| formula | case | method | remark | result |
|---|---|---|---|---|
| BP (F-43m) with Be on 1.56% of the B sites (6.7×10²⁰ cm⁻³) | periodic array of neutral dopants, at the undoped r2SCAN lattice, no spin-orbit coupling | LAK on r2SCAN geometries | not checked against measurements | EF depth below EV (undoped host in the RBA, same hole density p) 0.231 eV; electronic density of states at EF from the undoped band structure, held rigid with the same number of valence band holes 4.5e+21 per eV per cm³ |
| iridium interstitial in amorphous GeSe | charge +3, Fermi level at mid-gap, mean over cells' lowest sites | DD-PBE0 on r2SCAN geometries | not checked against measurements; a learned potential made the glass | insertion energy relative to an isolated Ir atom -6.82 eV |